In5Mg3Ca2 (Ibam) by r²SCAN → Ca 3d projected DOS at the Fermi level (states/eV per Ca atom) 0.26, In 5s projected DOS at the Fermi level (states/eV per In atom) 0.042, In 5p projected DOS at the Fermi level (states/eV per In atom) 0.33